Q: What does DFT (r2SCAN) give for an iron-on-carbon substitution in 3C-SiC (charge +1, 1 unpaired electron, Fe relaxed off the site, like an interstitial beside a vacancy)?
A: The Fe off-site displacement Δr is 1.15 Å.